First-principles data

β-cristobalite SiO₂ (I4̄2d, #122), at 4 GPa by HSE06@PBE => calculated energy gap 8.29 eV [observed: SiO2 (amorphous) at ambient pressure: band gap = 8.9 eV (approximate)]
hexagonal ZrNbN₂ (P6̄m2, #187) by DFT (LDA) => calculated energy gap 0.00 eV
B3 BeS, -0.5% uniaxial strain along [110] by DFT (LDA) => calculated energy gap 2.78 eV [observed: unstrained BeS (F-43m): band gap = 5.5 eV]
rock salt TiN, at 4.5 GPa by PW91 => calculated energy gap 0.00 eV [observed: TiN (rock-salt (B1), Fm-3m) at ambient pressure: band gap = 0 eV (a metal, no gap)]